DFT results

Calculations on a 2D slab of Bi$_2$Sb$_2$SeTe$_5$ (space group #6) (number of layers: 1) with PBE+D3(BJ) yield a formation energy per atom of -0.1 eV/atom.
With PBEsol, we obtain for a (1 0 0)-oriented Ag$_2$CuSn surface (space group #31) (6.9 Å thick) a surface energy σ of 0.9 J/m2.
With r2SCAN, we obtain for Hf$_2$NbTi$_2$C$_5$ (space group #44) a DOS within ~0.4 eV of E$_F$ of 0.195 states/eV per atom.
With PBE, we obtain for a (0 0 1)-oriented surface of Nb (niobium) (21.5 Å thick) a DOS within ~0.2 eV of E$_F$ of 1.347 states/eV per atom.
Calculations on Co substituting for Pt in Ti2Pt2SiGe (space group P-4m2) (1 in 8) with r2SCAN+rVV10 (remark: doubtful: the moment doesn't fit the electron count, so bands are partly filled on this k-mesh) yield a net spin magnetic moment per cell of 0.756 μ_B and a max. atomic spin moment m$_s$ of 0.102 μ_B.
Calculations on Ca$_2$Mg$_4$AsN$_3$ (space group #8) with PBE yield a Hill-averaged shear modulus G$_H$ of 44.11 GPa, a polycrystalline Young's modulus (Hill) of 111.0 GPa, a maximum phonon frequency at Γ (simulation cell) of 487.4 cm⁻¹, a ΔH$_{mix}$ relative to CaMg$_2$N$_2$ (P$\bar{3}$m1) and CaMg$_2$As$_2$ (P$\bar{3}$m1) of 140.6 meV per atom, a Poisson's ratio (Voigt–Reuss–Hill average) of 0.259 and an aggregate compressional wave velocity V$_P$ of 6.636 km s⁻¹.
Calculations on As2Se2S (space group C2/m) with PBE+D3(BJ) yield a mean atomic volume of 22 Å³/atom.
Calculations on Sb at the Sn position (site 1 of 3) in Sn$_5$Ge$_{11}$ (space group #25) (substitution level 1/10) with r2SCAN (remark: doubtful) yield a substitutional energy of 0.5 eV.
Calculations on a (1 1 0)-oriented surface of ZnTe (zinc telluride) (17.2 Å thick) with PBEsol yield an average nearest-neighbour interatomic distance of 2.599 Å, a vertical distance between the film's topmost and bottommost nuclei of 15.41 Å and a min. internuclear distance of 2.569 Å.
Calculations on TiSi$_3$C$_4$ (space group #156) with PBEsol yield a hole effective mass (harmonic mean over directions) of 0.604 m₀, a Hill-averaged shear modulus G$_H$ of 96.93 GPa, a polycrystalline Young's modulus (Hill) of 251.0 GPa, a single-crystal elastic constant C11 of 411.3 GPa and a single-crystal elastic constant C12 of 111.1 GPa.
Calculations on the (001) surface of MoPt2 (space group Immm) (12.4 Å film) with r2SCAN+rVV10 yield a computed energy band gap of 0.0 eV.
Calculations on a 2D slab of Ga$_2$TeS with HSE06 yield a computed energy band gap of 2.5 eV.
Calculations on a neutral Ge interstitial in SnGe$_3$ (space group #115) (germanium-rich, 32 atoms/cell) with PBEsol yield a ΔE$_f$ of 2.5 eV.
Calculations on a neutral O interstitial in palladinite (palladium oxide) (32-site supercell) with PBE yield a greatest distance moved by any host atom of 0.262 Å.
With PET-OMat-S (machine-learned potential), we obtain for Ta$_4$CP$_3$ (space group #221) (remark: doubtful: the cell and its end members may not have kept one structure) a ΔH$_{mix}$ relative to TaC (Fm$\bar{3}$m) and TaP (Fm$\bar{3}$m) of 221.9 meV per atom.
With PBE, we obtain for a (0 1 0)-oriented WTiO$_4$ surface (space group #65) (13.9 Å thick) an electron work function of 4.8 eV.